Formula	System	Functional	Remark	Quadrupole coupling C_Q of ¹¹⁵In [MHz]
a-In–Ga–Zn–O with cation ratio In:Ga:Zn = 3:1:2	In atom (bonded to 5 O; 2.77 Å from the defect) at interstitial H (charge +1; as a hydroxyl; nearest metals Zn at 2.5 Å, In at 2.5 Å, Zn at 2.7 Å, In at 2.8 Å and Ga at 3.5 Å)	LAK on r²SCAN geometries	such values missed their lab check, which had only other elements; a learned potential made the glass; includes a lasting rearrangement of the glass	-387
a-In–Ga–Zn–O with cation ratio In:Ga:Zn = 1:3:2	In atom (bonded to 5 O at 2.05 to 2.25 Å), undefected host, quenched structure no. 5	r²SCAN with semicore states	such values missed their lab check, which had only other elements; a learned potential made the glass; the sign means little, as η is near 1	272
a-In–Ga–Zn–O with cation ratio In:Ga:Zn = 2:2:1	In atom (bonded to 5 O; 3.78 Å from the defect) at interstitial H (charge -1; as a hydroxyl; nearest metals Zn at 2.5 Å, In at 2.7 Å, Zn at 2.7 Å, In at 3.0 Å and Ga at 3.1 Å)	LAK on r²SCAN geometries	such values missed their lab check, which had only other elements; a learned potential made the glass; metals trap two of the electrons, and in HSE06 such forms are almost never as stable as charge +1	96
a-In–Ga–Zn–O with cation ratio In:Ga:Zn = 2:1:2	In atom (bonded to 5 O; 2.89 Å from the defect) at an O vacancy holding one H (charge +1; as H on metal; the missing O was bonded to 1 In, 1 Ga and 2 Zn; nearest metals Zn at 2.0 Å, Zn at 2.0 Å, Ga at 2.2 Å, In at 2.9 Å and Zn at 3.1 Å)	LAK on r²SCAN geometries	such values missed their lab check, which had only other elements; a learned potential made the glass; includes a lasting rearrangement of the glass	222
amorphous In-Ga oxide (In:Ga = 3:1)	In atom (bonded to 6 O at 2.13 to 2.36 Å), defect-free, quenched sample 2	HSE06 on r²SCAN geometries	such values missed their lab check, which had only other elements; a learned potential made the glass	198
a-In–Ga–Zn–O with cation ratio In:Ga:Zn = 5:1:3	In atom (bonded to 6 O; 3.62 Å from the defect) at interstitial H (charge -1; as H on metal; nearest metals Zn at 1.7 Å, In at 1.8 Å, Zn at 2.6 Å, Zn at 3.1 Å and Ga at 3.2 Å)	LAK on r²SCAN geometries	such values missed their lab check, which had only other elements; a learned potential made the glass; usually not the lowest form at this charge	156
InGaZnO4 in the amorphous phase	In atom (bonded to 5 O; 2.67 Å from the defect) at an O vacancy (charge 0; the missing O was bonded to 2 In and 1 Ga; nearest metals Ga at 1.7 Å, In at 1.9 Å, In at 2.7 Å, In at 3.5 Å and In at 3.6 Å)	HSE06 on r²SCAN geometries	such values missed their lab check, which had only other elements; a learned potential made the glass	-318
non-crystalline In-Ga oxide of metal composition In:Ga = 1:1	In atom (bonded to 5 O at 2.05 to 2.20 Å), undefected host, quenched structure no. 2	HSE06 on r²SCAN geometries	such values missed their lab check, which had only other elements; a learned potential made the glass	-150
non-crystalline In-Zn oxide of metal composition In:Zn = 5:1	In atom (bonded to 6 O at 2.03 to 2.46 Å), undefected host, quenched structure no. 2	HSE06 on r²SCAN geometries	such values missed their lab check, which had only other elements; a learned potential made the glass	-360
a-In–Ga–Zn–O with cation ratio In:Ga:Zn = 10:1:1	In atom (bonded to 5 O; 2.63 Å from the defect) at an O vacancy holding one H (charge -1; as H on metal; the missing O was bonded to 4 In; nearest metals In at 2.2 Å, In at 2.4 Å, In at 2.5 Å, In at 2.6 Å and In at 2.6 Å)	LAK on r²SCAN geometries	such values missed their lab check, which had only other elements; a learned potential made the glass; it may ionize in a larger cell; metals trap two of the electrons, and in HSE06 such forms are almost never as stable as charge +1	-366
amorphous In2O3	In atom (bonded to 6 O at 2.08 to 2.28 Å), defect-free, quenched sample 2	HSE06 on r²SCAN geometries	such values missed their lab check, which had only other elements; a learned potential made the glass	201
non-crystalline In-Zn oxide of metal composition In:Zn = 1:3	In atom (bonded to 5 O and 1 H; to 5 O without the defect; 1.87 Å from the defect) at interstitial H (charge -1; as H on metal; nearest metals Zn at 1.7 Å, In at 1.9 Å, Zn at 2.6 Å, Zn at 2.8 Å and Zn at 3.2 Å)	LAK on r²SCAN geometries	such values missed their lab check, which had only other elements; a learned potential made the glass; usually not the lowest form at this charge	202